According to r²SCANh, Mg2ZnO3 [Immm] (+1.6% uniaxial strain parallel to [001]) has a calculated minimum vertical band gap of 5.095 eV. At the DFT-PBEsol level, Cs2RbKI4 [Cmmm] shows a vt (polycrystal) of 1.158 km s⁻¹ and a θD^el of 103.6 K. According to vdW-DF2, Ga3AlP2Sb2 [R3m] (+2.4% uniaxial strain parallel to [11-20]) (remark: without LO-TO splitting) has a highest phonon wavenumber at q = 0 (without LO–TO splitting) of 389 1/cm. According to DFT-r2SCAN, Sr2AuO2I [R-3m] has a wavenumber of the lowest-lying optical phonon at the Brillouin zone centre (negative if imaginary) of 51.18 1/cm, a mean electronic dielectric constant ε∞ of 3.909, a n∞ (orientational average) of 1.977 and an optical birefringence (extraordinary minus ordinary) of 0.030.